First-principles data

Task: estimate the r2SCAN result for Ca2LaPd2 (P21/m, no. 11).
Answer: bare conduction-electron plasma energy E_p 2.41 eV, lowest bare plasma energy over all polarisations 2.07 eV, lowest plasmon excitation energy 9.30 eV, plasmonic FOM (−Re ε/Im ε) at 633 nm 0.34, fraction of incident sunlight absorbed by an opaque specimen 45 % and T_vis of a 10 nm film 41 %